## CaP₃ [C2/m, monoclinic]
r2SCAN results
hole effective mass along b: 0.29 m0
mh* (⊥ ab plane): 0.49 m0
hole effective mass along a: 1.4 m0

## Sc₅CS₄ [I4/mmm, tetragonal]
r2SCAN results
atomic volume: 16.9 Å^3/atom

## RhCoSb₂ [P-3m1, trigonal]
r2SCAN results
imaginary part of the interband dielectric function at 0.5 eV: 71
imaginary part of the interband dielectric function at 0.75 eV: 42
imaginary part of the interband dielectric function at 1 eV: 31
imaginary part of the interband dielectric function at 1.25 eV: 21
imaginary part of the interband dielectric function at 1.5 eV: 17
imaginary part of the interband dielectric function at 2 eV: 14

## CoAgTe₄ [C2/m, monoclinic]
r2SCAN+rVV10 results
atomic volume: 24.9 Å^3/atom